With r²SCAN, we obtain for Ni6Al5In4 [R3] (remark: doubtful: it includes the strain energy of another functional's geometry) an energy of formation of -0.41 eV/atom.
With PET-OMat-S (machine-learned potential), we obtain for ordered In0.8Ga0.2P [R3m] an energy of formation of -0.25 eV/atom.
With PBEsol, we obtain for RbSnCl3 (rubidium trichlorostannate) [P21/m] an energy of formation of -1.44 eV/atom.
Calculations on ordered Mg0.5Zn0.5Se [P3m1] with PET-OMAD-S (machine-learned potential) yield an energy of formation of -0.92 eV/atom.
Calculations on La6TiVO12 [P-62m] with WC yield an energy of formation of -3.13 eV/atom.
Calculations on Al2SbBi [I-42d] with PBE yield an energy of formation of -0.05 eV/atom.
Calculations on In2GaAl2P5 [R3m] with PBEsol yield an energy of formation of -0.37 eV/atom.
Calculations on LiNO2 [Imm2] with revTPSS (remark: doubtful: it includes the strain energy of another functional's geometry) yield an energy of formation of -0.85 eV/atom. As measured, LiNO2 (phase not stated) has a formation enthalpy of -372.4 kJ/mol (298 K).
Calculations on HfTaNbC3 [I4mm] with PBEsol yield an energy of formation of -0.78 eV/atom.
Calculations on Ba5SrGaBiO2 [Pmm2] with SevenNet-l3i5 (machine-learned potential) yield an energy of formation of -1.38 eV/atom.
With PBE, we obtain for Si2CGe [P3m1] an energy of formation of 0.40 eV/atom.
Calculations on a sheet of WMoTe4 [Cm] (1 layer) with LDA (remark: doubtful: it includes the strain energy of another functional's geometry) yield an energy of formation of -0.15 eV/atom.
With AM05, we obtain for ScGaN2 [Pmn21] (remark: doubtful: it includes the strain energy of another functional's geometry) an energy of formation of -1.22 eV/atom.
Calculations on RbCdHg3As3 [Pmm2] with MACE-MPA-0 (machine-learned potential) (remark: doubtful: it relaxed to a cell whose proportions differ from the given one's by over 8%) yield an energy of formation of -0.05 eV/atom.
With PET-OMAD-S (machine-learned potential), we obtain for W2MoGe2Si4 [Fmm2] an energy of formation of -0.34 eV/atom.
With MACE-MPA-0 (machine-learned potential), we obtain for TlGa3Al4 [R-3m] an energy of formation of 0.15 eV/atom.
Calculations on HfVO4 [P21/c] with PBEsol yield an energy of formation of -2.90 eV/atom.
Calculations on Cu2SeSO8 [Amm2] with PBE (remark: doubtful: it includes the strain energy of another functional's geometry) yield an energy of formation of -0.71 eV/atom.
With SevenNet-0+D3(BJ) (machine-learned potential), we obtain for 3R-MoSSe an energy of formation of -0.88 eV/atom.
With PBEsol, we obtain for Mg3CuAg4 [C222] an energy of formation of -0.15 eV/atom.
Calculations on MoRu2IrO8 [Pm] with r²SCAN yield an energy of formation of -1.39 eV/atom.
With r²SCAN, we obtain for Mg2H4MoWO10 [P1] (remark: doubtful: it includes the strain energy of another functional's geometry) an energy of formation of -2.08 eV/atom.
Calculations on Cd3HgSe4 [Pm] with PBE+D3(BJ) (remark: doubtful: it includes the strain energy of another functional's geometry) yield an energy of formation of -0.43 eV/atom.
With MACE-MPA-0+D3(BJ) (machine-learned potential), we obtain for ScInO3 [R32] an energy of formation of -2.76 eV/atom.
Calculations on AuCu3 [P-6m2] with SCAN (remark: doubtful: it includes the strain energy of another functional's geometry) yield an energy of formation of 0.08 eV/atom. In experiments on AuCu3 (L12, Pm-3m), the formation enthalpy is -0.0694 eV/atom.
With r2SCAN+rVV10+SOC, we obtain for ordered BiSbSe0.5Te2.5 [Cm] (remark: doubtful: it includes the strain energy of another functional's geometry) an energy of formation of -0.18 eV/atom.
With PET-OMAD-S (machine-learned potential), we obtain for LaAuAl3 [I4mm] an energy of formation of -0.61 eV/atom.
Calculations on a two-dimensional crystal of BiSbTe3 with PBE+D3(BJ) (remark: doubtful: it includes the strain energy of another functional's geometry) yield an energy of formation of -0.08 eV/atom.
With AM05, we obtain for CsKMnH6 [F-43m] (remark: doubtful: it includes the strain energy of another functional's geometry) an energy of formation of -0.03 eV/atom.
With PBEsol, we obtain for a sheet of Al3GaP2Br2 an energy of formation of -0.48 eV/atom.
Calculations on ordered In0.5Ga0.5S0.5Se0.5 [P-6m2] with LDA (remark: doubtful: it includes the strain energy of another functional's geometry) yield an energy of formation of -0.53 eV/atom.
Calculations on Sr3Zn6AsP2Sb3 [P31m] with PBEsol yield an energy of formation of -0.53 eV/atom.